First-principles data

| compound | symmetry | case | method | remark | result |
|---|---|---|---|---|---|
| reaction Ti(N(CH3)2)3Cp(g) + 2 SiH2Cl2(g) → TiSi2(s) + CpH(g) + 3 CH3NCH2(g) + H2(g) + 4 HCl(g) | - | - | optB88-vdW//rev-vdW-DF2 | this method missed its lab check, putting depositions too far uphill | ΔE_rxn (electronic) 7.67 eV; ΔrG at 200 °C, pi = 1 bar for every gas 3.10 eV; ΔrG at 300 °C, pi = 1 bar for every gas 2.27 eV; ΔrG at 400 °C, pi = 1 bar for every gas 1.43 eV |
| NH3* → NH2* + H* on Ru(0001) already carrying 9.8 × 10¹⁴ NH/cm² | - | supercell area of 1.02 nm² | r2SCAN+rVV10//rev-vdW-DF2 | not checked against measurements; the layer rearranges into a higher form than its reference, and a lower one may exist | ΔrE for separately adsorbed species 0.35 eV |
| low-density amorphous structure of InGaZnO4 at 5.24 grams per cubic centimetre | - | In atom (neighbours O at 2.02, 2.06, 2.06 and 2.09 Å; nearest metal Ga at 3.29 Å; 2.39 Å from the defect) at an O vacancy (charge +2; the missing O was bonded to 1 In, 1 Ga and 1 Zn; nearest metals Ga at 2.1 Å, In at 2.4 Å, Zn at 2.4 Å, Zn at 2.8 Å and In at 3.2 Å) | DFT-r2SCAN | such values missed their lab check, which had only other elements; a learned potential made the glass | indium-115 quadrupolar coupling C_Q 378 MHz; ηQ 0.10 |
| a-SiO2 (4.1 F/nm²) | - | etch step (*O)SiF3 + ClF3(g) → *OClF2 + SiF4(g) (ClF3 breaking the last Si-O back bond; once the site has reacted with 1 HF), at the Si atom initially coordinated to three F at 1.56, 1.57 and 1.57 Å and one O at 1.61 Å, breaking the 1.61 Å bond, 1.45 nm² supercell | HSE06-D3(BJ)//r2SCAN+rVV10 | r2SCAN+rVV10 missed its lab check on barriers; a lower path may exist; one patch of a glass that a learned potential made; one site of one small amorphous model; the surface is metastable, as it has a lower form | ΔE‡ relative to the adsorbed reactants 0.61 eV; ETS (relative to separated reactants) 0.45 eV; overall energy barrier (largest increase from any state to a subsequent one, including desorption) 0.61 eV |
| α-PbO2-structured TiO2 with 1 Mg_Ti and 2 Ta_Ti substitutions in 8 formula units | - | minimum-energy configuration among those examined, symmetry P1, at zero applied stress | r2SCAN+rVV10 | not checked against measurements; the α-PbO2-type cell's phonons weren't tested | min(a, b, c) 4.592 angstrom; second-longest lattice constant 4.944 angstrom; largest of the lattice constants a, b and c 5.560 angstrom; V/f.u. 31.55 Å3; largest deviation of an atom from its ideal position 0.11 angstrom |
| the reaction cyclo[CCH2CH2CHCHCH2CH2CH]* + O* → cyclo[CCH2CH2CHCHCHCH2CH]* + OH* on Rh(211) | - | - | harmonic transition-state theory on r2SCAN+rVV10//rev-vdW-DF2 | the same calculation in rev-vdW-DF2 missed its lab check on barriers; a lower path, on which other bonds change too, may exist; the slab's lower magnetic state isn't used | log10 of the forward reaction rate per site in s⁻¹ at unit coverages and 200 °C -3.1; log10 of the forward reaction rate per site in s⁻¹ at unit coverages and 300 °C -0.4; log10 of the forward reaction rate per site in s⁻¹ at unit coverages and 400 °C 1.5; common logarithm of the rate constant of the back reaction in s⁻¹ per site, at 300 °C and unit coverages -4.4 |
| β-Ga2O3 | C2/m | Sn on Ga's site, octahedral Ga site, charge +1 | DFT-HSE06 | - | distance between Sn and its 3 nearest O neighbours 2.02 angstrom; force constant k of the Sn–O stretch (3 nearest O atoms) 11.0 eV/Å²; 4th shortest Sn–O interatomic distance 2.07 angstrom; spring constant along the line from tin to the 4th closest oxygen atom 8.2 eV/Å²; Sn–O distance (5th to 6th nearest O atoms) 2.10 angstrom; radial spring constant between tin and the 5th to 6th closest oxygen atoms 6.3 eV/Å² |
| yttrium | No. 194 | (10-12) coherent twin boundary | PBEsol on r2SCAN geometries | not checked against measurements | fault energy per unit area 129 mJ/m² |
| otherwise hydrogen-covered germanium (110) surface | - | reaction Ge2H6(g) → GeH3* + GeH3* (dissociative adsorption) at two bonded surface atoms (bare Ge and bare Ge), 1.36 nm² supercell | RPBE//r2SCAN+rVV10 | not checked against measurements; other bonds change too; the product isn't quite the equation's | reaction energy ΔE, separated reactants → product 0.55 eV |
| the gas-phase dissociation SiMe(NC4H8) → SiMe + NC4H8 | - | ligand: pyrrolidino | PBE0-D3(BJ)//ωB97X-D3(BJ) | not checked against measurements | dissociation energy at 0 K 3.83 eV |
| Ne + Zr system (two neutral atoms in free space) | - | lowest electronic state found, unrestricted calculation | scalar-relativistic r2SCAN | - | twice the total spin projection (2S_z) at 0.2 Å 0.00; twice the total spin projection (2S_z) at 0.25 Å 0.00; twice the total spin projection (2S_z) at 0.3 Å 0.00; twice the total spin projection (2S_z) at 0.35 Å 0.00; twice the total spin projection (2S_z) at 0.4 Å 0.00; twice the total spin projection (2S_z) at 0.45 Å 0.00 |
| a-InZnO (In:Zn = 2:1) | - | In atom (neighbours O at 2.13, 2.17, 2.18 and 2.18 Å; nearest metal Zn at 3.11 Å; 2.03 Å from the defect) with the most spin in its sphere at an O vacancy holding one H (charge 0; as H on metal; the missing O was bonded to 2 In and 1 Zn; nearest metals In at 2.0 Å, In at 2.0 Å, Zn at 3.0 Å, Zn at 3.3 Å and In at 3.7 Å) | LAK on r2SCAN geometries | a learned potential made the glass; it may ionize in a larger cell; this form is never the stable one in HSE06 | s-projected atomic spin population (PAW sphere) 0.155 electrons; p spin population ρp inside the atom's PAW sphere 0.096 electrons; nd↑ − nd↓ in the atom's PAW sphere -0.001 electrons |
| magnesia | No. 225 | struck Mg lattice atom, PKA bonded to 6 O, 184-atom supercell, T = 0 K, recoil about 3° off [100] and 3° from the direction to a bonded neighbor, impact parameter 0.1 Å with the O atom 2.1 Å ahead, single trajectory at a PKA energy of 117 eV | r2SCAN molecular dynamics | - | number of surviving Mg vacancies 1; number of surviving O vacancies 0.00; number of surviving interstitials, off-site atoms and antisites 1; number of replacement atoms (excluding antisites) 1; final displacement of the primary knock-on atom 4.0 angstrom |
| atomic silicon overlayer on the molybdenum (111) surface | - | supercell area of 1.2 nm² | r2SCAN+rVV10//rev-vdW-DF2 | - | mean formation energy per adsorbate at 17.5 per nm², against SiH4(g) and H2(g) -0.91 eV |
| OH⁻ attack on Si(SiH3)3–F (molecular model of silicon after a halogen etch) in water with rupture of the Si–F bond | - | no further explicit waters, etchant at 1 mol/L, associative path | PBE0-D3(BJ)/SMD//B3LYP-D4 | this method missed its lab check; with so few waters the separated reactants lie too high, so the etchant seems too reactive | G(reactant complex) − G(separated reactants) at 25 °C 20.5 kJ mol⁻¹; G_rel of the intermediate (adduct, 25 °C, separated reactants as reference) -73.1 kJ mol⁻¹; Gibbs energy at 25 °C of the second transition state, where the silicon–fluorine bond breaks, referenced to infinitely separated reactants -41.1 kJ mol⁻¹; relative Gibbs energy of the post-reaction complex (25 °C, separated reactants as zero) -74.1 kJ mol⁻¹ |
| zinc-blende InAs | F-43m | Cl on As's site, charge +2, no free-carrier scattering, 1e20 defects/cm³ | r2SCAN + T-matrix and Boltzmann transport | this method missed its lab check on dopants that give free carriers; the host's gap nearly or wholly closes in this functional | mean rate of pure mass-difference scattering of phonons by defects at 0.5 THz 0.0072 ns⁻¹; mean rate of pure mass-difference scattering of phonons by defects at 1 THz 0.16 ns⁻¹; mean rate of pure mass-difference scattering of phonons by defects at 1.5 THz 2.1 ns⁻¹; mean rate of pure mass-difference scattering of phonons by defects at 2 THz 3.0 ns⁻¹ |